## zinc-blende InP (space group F$\bar{4}$3m), P-site O, in the q = -1 charge state
DFT-r2SCAN results
distance from O to In (the 4 nearest In): 2.28 Å
stretching force constant between O and In (the 4 nearest In): 3.8 eV/Å²